Simulation summary

Within PBEsol on HSE06 geometries, Hf on Al's site next to Si on Al's site in alpha-Al2O3 in R-3c (charge +1, spin 1/2, about C3 symmetry, nucleus: Al with 6 O at 1.83 to 2.05 Å, 3.37 Å from the atom with the most spin, mean of 3 alike) (remark: this charge is never the stable one; the isotropic part lacks core polarization) is found to have an isotropic ²⁷Al HFCC of 5.46 MHz and a ²⁷Al anisotropic hyperfine constant b (A∥ = a + 2b) of 0.52 MHz.
A complex of a Mg dopant on an Al site and a N-site vacancy in AlN (charge -1, spin 1/2, about Cs symmetry, nucleus: Al with 3 N at 1.90 to 1.94 Å, 3.12 Å from the atom with the most spin, mean of 2 alike) was studied in HSE (remark: the isotropic part lacks core polarization), where its isotropic ²⁷Al HFCC equals 89.5 MHz and its ²⁷Al anisotropic hyperfine constant b (A∥ = a + 2b) equals 11.7 MHz.